Computed values

formula & space group & case & functional & density of states within about 0.4 eV of the Fermi level [states/eV per atom] \\
\hline
trigonal Sn$_6$Ge$_5$Si & P3m1 & (0001) biaxial strain, ε = -2.4% & DFT-HSE06 & 0.140 \\